DFT results

NbRh2Al (space group P4/mmm), (110) surface, 4.1 Å film by PBEsol => vacuum work function 4.54 eV
Mn4GaAl, (100) film, about 8 Å thick ({110} on the underlying tetragonal axes), with Si for the outermost Al by HSE06 (remark: doubtful) => vacuum work function 4.34 eV
(100)-oriented orthorhombic Pd3Co3Fe surface (space group #44), 6.6 Å thin film by r2SCAN => vacuum work function 4.29 eV
(110)-oriented tetragonal MoWTa surface (space group #107), 13.5 Å thin film by LDA => vacuum work function 4.52 eV
(100)-oriented tetragonal Cu8Ge surface (space group #139), 15.3 Å thin film by vdW-DF3-opt1 => vacuum work function 4.62 eV
La8PtAu2, (110) film, about 10 Å thick (on the ordered crystal's own axes), with Lu for the outermost La by HSE06 => vacuum work function 2.98 eV
(100)-oriented tetragonal CoCaSi surface (space group #129), 13.5 Å thin film by LDA => vacuum work function 3.54 eV
Ti2TaNi2Al5 (space group P4/mbm), (101) surface, 5.3 Å film by HSE06 => vacuum work function 4.29 eV
HfZr3N2 (space group Amm2), (010) surface, 7.6 Å film by HSEsol => vacuum work function 3.39 eV
(11-20)-oriented rhombohedral VO surface (space group #166), 6.6 Å thin film by PBEsol (remark: doubtful) => vacuum work function 3.67 eV
CdCsAs, (100) film, about 9 Å thick, orientation given in the ordered crystal's axes, with bismuth in place of the outermost arsenic by LDA => vacuum work function 2.67 eV
(0001)-oriented rhombohedral Mo3Ta4 surface (space group #166), 13.1 Å thin film by HSE06 => vacuum work function 3.72 eV
(100)-oriented tetragonal W4VSi3 surface (space group #140), 9.6 Å thin film by rev-vdW-DF2 => vacuum work function 4.94 eV
Au3Rh2Y3, (10-10) film, about 12 Å thick, orientation given in the ordered crystal's axes, with palladium in place of the outermost rhodium by PBEsol => vacuum work function 3.50 eV
(010)-oriented orthorhombic Hf5C4N surface (space group #71), 6.9 Å thin film by optPBE-vdW (remark: doubtful) => vacuum work function 3.54 eV
RuAl8 (space group I4/mmm), (101) surface, 14.2 Å film by PBEsol => vacuum work function 4.24 eV
(100)-oriented monoclinic Zn5Ir2La5 surface (space group #12), 5.7 Å thin film by HSE06 => vacuum work function 2.60 eV
ScHfTi2Sb2 (space group I4mm), (100) surface, 3.9 Å film by TM => vacuum work function 3.71 eV
(110)-oriented tetragonal CuNiCo surface (space group #99), 6.9 Å thin film by r2SCAN => vacuum work function 4.55 eV
(100)-oriented tetragonal InRh8 surface (space group #139), 8.1 Å thin film by PBEsol => vacuum work function 4.53 eV
(100)-oriented tetragonal PdIr2Si2 surface (space group #127), 7.0 Å thin film by BLYP => vacuum work function 4.37 eV
(001)-oriented monoclinic Sn7Au2Ni4 surface (space group #12), 8.2 Å thin film by r²SCAN+rVV10 => vacuum work function 4.81 eV
(11-20)-oriented rhombohedral Zn4AgAu3 surface (space group #166), 11.0 Å thin film by r2SCAN => vacuum work function 4.68 eV
(110)-oriented tetragonal AlRh2Ta surface (space group #123), 10.2 Å thin film by LDA => vacuum work function 4.70 eV
(311)-oriented L12 SnPt3 surface, 3.6 Å thin film by vdW-DF2 => vacuum work function 5.16 eV
Sr5Sn2, (001) film, about 8 Å thick, with Al for the outermost Sn by r2SCAN => vacuum work function 2.87 eV
delta′-Ti2N (space group I41/amd), (101) surface, 3.7 Å film by LDA => vacuum work function 2.81 eV
Rh3Ni2CuAl6 (space group C2/m), (001) surface, 6.2 Å film by r2SCAN => vacuum work function 4.91 eV
(100)-oriented tetragonal Ru2YGe2 surface (space group #139), 6.3 Å thin film by HSE06 => vacuum work function 4.37 eV
AgAuMg2, (110) film, thickness ≈ 9 Å, Cd substituted for the outermost Ag by HSEsol (remark: doubtful: the k-mesh, or the interpolation on it, may be too coarse) => vacuum work function 4.21 eV
(101)-oriented tetragonal NbTi4Ge3 surface (space group #140), 4.5 Å thin film by PBEsol => vacuum work function 3.96 eV
Al2La2Se, (11-20) film, about 9 Å thick, orientation given in the ordered crystal's axes, with yttrium in place of the outermost lanthanum by r2SCAN => vacuum work function 3.85 eV